At the r²SCAN level, the (101̄0) facet of trigonal K₂PtF₆ [P3̄m1] (film 10.2 angstroms in thickness) (remark: doubtful: it includes the strain energy of another functional's geometry) shows a specific surface energy of 0.24 J/m2.
At the PET-OMAD-S (machine-learned potential) level, the (100) facet of tetragonal In₂GaP₃ [I4̄m2] (film 8.1 angstroms in thickness) shows a specific surface energy of 0.73 J/m2.
According to PBEsol, the (101̄0) facet of trigonal Sn₃SeTe₂ [P3̄m1] (film 11.4 angstroms in thickness) has a specific surface energy of 0.41 J/m2.
According to LDA, the (111) facet of cubic AuSn₂ [Fm3̄m] (film 3.9 angstroms in thickness) (remark: doubtful: it includes the strain energy of another functional's geometry) has a specific surface energy of 0.54 J/m2.
At the RPBE level, the (001) facet of monoclinic CoCu₅ [P2/m] (film 18.5 angstroms in thickness) (remark: doubtful: it includes the strain energy of another functional's geometry) shows a specific surface energy of 1.50 J/m2.
According to PBEsol, the (110) facet of Heusler TiRu₂Al (film 4.3 angstroms in thickness) has a specific surface energy of 2.62 J/m2.
According to LDA, the (100) facet of orthorhombic MnPBr [Pca2₁] (film 5.8 angstroms in thickness) (remark: not the ground state; doubtful: it includes the strain energy of another functional's geometry) has a specific surface energy of 0.68 J/m2.
According to PBEsol, the (100) facet of tetragonal CrFeAs [P4/nmm] (film 5.4 angstroms in thickness) (remark: doubtful) has a specific surface energy of 2.13 J/m2.